DFT results

crystal	symmetry	case	method	theoretical bandgap energy [eV]
CBrAs	R3m	-1.5% biaxial strain in the (0001) plane, other dimensions held	GLLB-SC	4.7
CoNiGeSi	Pm	-0.5% biaxial strain in the (001) plane	DFT (LDA)	0.0